First-principles data

[B3LYP-D4/C-PCM with no outer waters] [V(C6H5O7)(H2O)3] (solvent: water), octahedral, triplet, ligand bound by 1 alcohol O and 2 carboxyl O, protonated at carboxyl O; ligand, in any protonation state: citrate: V–O (ligand alcohol) bond distance = 1.865 angstrom, bond distance from vanadium to the nearest carboxyl oxygen of the ligand = 1.973 angstrom, longest bonded V–O(carboxy) distance = 2.017 angstrom, shortest V–O_w bond distance = 2.077 angstrom, maximum V–O(water) bond length = 2.131 angstrom
[PBEsol (partly with r2SCAN force constants) + T-matrix] GaN (gallium nitride), As on the Ga site, neutral (remark: not checked against measurements): lowest resonant phonon-scattering frequency, sharp or broad, from the scattering phase shifts = 3.3 THz
[LAK on r2SCAN geometries] amorphous In-Ga-Zn oxide (In:Ga:Zn = 4:1:1), O atom (bonded to 2 In and 1 Ga; 3.33 Å from the defect) at an O vacancy holding two H (charge 0; as two H on metals; the missing O was bonded to 3 In; nearest metals In at 2.1 Å, In at 2.2 Å, In at 2.2 Å, In at 3.0 Å and In at 3.4 Å) (remark: such values missed their lab check; a learned potential made the glass): ¹⁷O quadrupole coupling constant (C_Q) = 5.53 MHz
[DFT (PBEsol)] polar orthorhombic Hf0.5Zr0.5O2 (space group Pca2_1) with 12.5% of the cations replaced by Ta and 6.25% of the anions replaced by N, stress-free, one quasi-random Hf14Zr14Ta4O60N4 cell, uniform polarization reversal with the polar and spacer layers swapping roles (remark: the same calculation in r2SCAN+rVV10 missed its lab check; another path to the same state is lower; real films switch at far lower fields): intrinsic E_c from the steepest slope of the path (forward) = 14.5 MV/cm, E_c (intrinsic, max. path slope, backward) = 10.1 MV/cm